Computed values

PBEsol predicts that LiCuSb [F-43m, no. 216] has a formation energy from the elements of -0.31 eV atom⁻¹.

r2SCAN gives SrZnOS [P6<sub>3</sub>mc, no. 186] a formation energy from the elements of -2.05 eV atom⁻¹.

PBEsol predicts that Nb<sub>5</sub>N<sub>6</sub> [P6<sub>3</sub>/mcm, no. 193] has a formation energy from the elements of -1.28 eV atom⁻¹.

r2SCAN predicts that Sr<sub>2</sub>Pt [I4/mcm, no. 140] has a formation energy from the elements of -0.63 eV atom⁻¹.

r2SCAN predicts that BaFe2Ge2 [I4/mmm] has a formation energy from the elements of -0.23 eV atom⁻¹.

r2SCAN gives pyrochlore Pb<sub>2</sub>Rh<sub>2</sub>O<sub>7</sub> a formation energy from the elements of -1.11 eV atom⁻¹.

r2SCAN predicts that GaHf<sub>2</sub>SbO<sub>8</sub> [Immm, no. 71] has a formation energy from the elements of -2.76 eV atom⁻¹.

PBEsol gives Cu<sub>3</sub>Zn<sub>2</sub>Ga [P4/mmm, no. 123] a formation energy from the elements of -0.09 eV atom⁻¹.

HSE06 predicts that KNa2P9 [P1] has a formation energy from the elements of -0.34 eV atom⁻¹.

r2SCAN+U gives Y<sub>4</sub>Cr<sub>2</sub>NbSbO<sub>14</sub> [C2, no. 5] a formation energy from the elements of -3.18 eV atom⁻¹.

HSEsol predicts that ZnSi<sub>2</sub>PN<sub>5</sub> [Cmc2<sub>1</sub>, no. 36] has a formation energy from the elements of -0.86 eV atom⁻¹.

r2SCAN gives Au [P-3c1, no. 165] a formation energy from the elements of 0.02 eV atom⁻¹.